Calculated properties

O2PoY2 (I4/mmm) by r²SCAN → electron density-of-states effective mass 3.1 m0, effective density of states in the conduction band at 300 K 1.3e+20 cm⁻³, energy separation between the two lowest conduction bands 1.30 eV, m_h* 0.37 m0, m_h* (DOS) 2.6 m0, N_V (300 K) 1.1e+20 cm⁻³
rhombohedral AlF6K2Li by r²SCAN → electron density-of-states effective mass 0.57 m0, effective density of states in the conduction band at 300 K 1.1e+19 cm⁻³, energy separation between the two lowest conduction bands 1.65 eV, m_h* 8.8 m0, m_h* (DOS) 6.6 m0, N_V (300 K) 4.2e+20 cm⁻³
LiMnO9P3 (P2_12_12_1) by r2SCAN+U → electron density-of-states effective mass 0.52 m0, effective density of states in the conduction band at 300 K 9.5e+18 cm⁻³, splitting between the lowest CB and the next like-spin CB 0.66 eV, m_h* 31 m0, m_h* (DOS) 14 m0, N_V (300 K) 1.3e+21 cm⁻³
Tl2GeSe2S (C2/m) by r2SCAN+rVV10 → electron density-of-states effective mass 1.1 m0, effective density of states in the conduction band at 300 K 2.9e+19 cm⁻³, energy separation between the two lowest conduction bands 0.35 eV, m_h* 0.70 m0, m_h* (DOS) 2.1 m0, N_V (300 K) 7.7e+19 cm⁻³
Al2B28Y (P1) by r²SCAN → electron density-of-states effective mass 1.4 m0, effective density of states in the conduction band at 300 K 4e+19 cm⁻³, energy separation between the two lowest conduction bands 0.54 eV, m_h* 1.8 m0, m_h* (DOS) 3.0 m0, N_V (300 K) 1.3e+20 cm⁻³
Br8Ce2Pb (C2/m) by r2SCAN+rVV10 → electron density-of-states effective mass 35 m0, effective density of states in the conduction band at 300 K 5.3e+21 cm⁻³, splitting between the lowest CB and the next like-spin CB 0.01 eV, m_h* (DOS) 31 m0, N_V (300 K) 4.4e+21 cm⁻³, splitting between the top valence band and the next same-spin band 0.00 eV
BiDyNa2S4 (P2/m) by r²SCAN → electron density-of-states effective mass 0.79 m0, effective density of states in the conduction band at 300 K 1.7e+19 cm⁻³, energy separation between the two lowest conduction bands 0.28 eV, m_h* 0.67 m0, m_h* (DOS) 0.95 m0, N_V (300 K) 2.3e+19 cm⁻³
CsPaOBr4 (C2/m) by r2SCAN+rVV10 → electron density-of-states effective mass 20 m0, effective density of states in the conduction band at 300 K 2.2e+21 cm⁻³, energy separation between the two lowest conduction bands 0.19 eV, m_h* 1.4 m0, m_h* (DOS) 1.6 m0, N_V (300 K) 5.1e+19 cm⁻³